rev-vdW-DF2 gives solid C4H9F3Si (SMILES C[Si](C)(C)C(F)(F)F) (molecular crystal, space group P21/m, 2 formula units per primitive cell) a density of 1.322 g/cm³, a lattice constant along the unique axis of 9.346 Å and a lowest optical phonon wavenumber at Γ of 36 cm-1. RPBE-D3//r2SCAN+rVV10 predicts that AlMe3 adsorbed on fluorinated MgO(111), with 13.1 bridging F per nm² (coverage 1.09 per nm², intact) (remark: not checked against measurements) has an adsorption energy (against half a free Al2Me6 molecule) of -0.11 eV. r²SCAN predicts that an O atom (bonded to 1 In, 2 Ga and 1 Zn; 3.85 Å from the defect) at an O vacancy holding one H (charge +1; as H on metal; the missing O was bonded to 2 In, 1 Ga and 1 Zn; nearest metals In at 2.0 Å, Zn at 2.2 Å, In at 2.8 Å, Ga at 3.3 Å and Ga at 3.5 Å) in amorphous phase of InGaZnO4 (270 K/ps quench) (remark: such values missed their lab check; a learned potential made the glass; includes a lasting rearrangement of the glass) has a quadrupole coupling C_Q of ¹⁷O of 3.01 MHz and a field-gradient asymmetry η of 0.44. r2SCAN+rVV10 gives wurtzite-type AlN containing O at 6.25% of anion sites and charge-balancing cation vacancies at 2.08% of cation sites (no external stress, supercell composition Al47N45O3) a mean Born effective charge of Al (perpendicular to c) of 2.53 e, a mean Born effective charge of Al (along c) of 2.68 e, a mean Born effective charge of N (perpendicular to c) of -2.51 e, a mean Born effective charge of N (along c) of -2.63 e, a mean Born effective charge of O (perpendicular to c) of -1.99 e and a mean Born effective charge of O (along c) of -2.54 e. ωB97X-D3(BJ) gives gas-phase silyl group transfer between WF6 and Si2H6 producing W(SiH3)F5 and SiH3F a W-F distance (reacting bond in the first reactant) of 1.84 Å, a W-F Mayer bond order (reacting bond in the first reactant) of 1.09, a Hirshfeld charge on the W in the first reactant of 0.99 e, a Si-Si distance (reacting bond in the second reactant) of 2.33 Å, a Si-Si Mayer bond order (reacting bond in the second reactant) of 0.95 and a Hirshfeld charge on the Si at the reaction site in the second reactant of 0.2 e. r2SCAN-D4//PBE0-D3(BJ) predicts that the gas-phase reaction Si(nPr)(OMe)3 + HF → Si(nPr)F(OMe)2 + MeOH (remark: not checked against measurements) has a reaction enthalpy at 298 K of -45.3 kJ/mol. r2SCAN+rVV10 gives SiMe2Cl2 adsorbed on amorphous Al2O3 with 7.2 OH per nm² (non-dissociative adsorption, θ = 0.90 nm⁻²) (remark: not checked against measurements; one small patch, and a learned potential made the glass; the surface is metastable, as it has a lower form; at best metastable, as a reacted form is lower in r2SCAN+rVV10) an adsorption energy (negative if bound) of -0.70 eV. PW6B95-D3(BJ)//ωB97X-D3(BJ) gives gas-phase silyl group transfer between SiCl4 and SiH2Cl2 producing SiHCl2SiCl3 and HCl (remark: not checked against measurements) an activation enthalpy at 298 K (from separated reactants, singlet path) of 265.5 kJ/mol. r2SCAN with HSE06 band edges gives vanadium replacing Zr in tetragonal O2Zr (remark: a charge may not be stable; such peaks were too low in GaN; this method missed its lab check on levels) an emission peak if radiative (hole capture at charge 0) of 1.92 eV. RPBE//rev-vdW-DF2 predicts that CHCHC(CCH)CHC adsorbed on the Ru (10-15) facet (remark: the same calculation in rev-vdW-DF2 missed its lab check) has a formation energy (against CH4(g) and H2(g)) of 8.90 eV. optB86b-vdW predicts that a bilayer of WSSe (S-W-Se from the bottom) midway between AbA BcB and AbA CaC stacking (stacking notation starts at the bottom, capitals mark anions) (remark: not checked against measurements; sensitive to the choice of valence shells) has an energy relative to AbA BcB stacking of 18.54 meV per unit cell and an interlayer spacing between the facing atomic planes of 3.244 Å. ωB97X-D3(BJ) predicts that the product complex of the gas-phase oxygen transfer RhCl(PF3) + N2O → RhOCl(PF3) + N2 (triplet) has an entropy at 298 K and 1 bar relative to the separated reactants of -131.2 J/(mol K), a Rh-N distance (additional bond between the two reactants) of 2.19 Å, a Rh-N Mayer bond order (additional bond between the two reactants) of 0.26, a total Hirshfeld charge on the first reactant's atoms of 0.14 e and a net spin population on the first reactant's atoms of 0.99.